Mn5Rh8C4 (space group Amm2, #38) | PBE | enthalpy of formation 0.3 eV/atom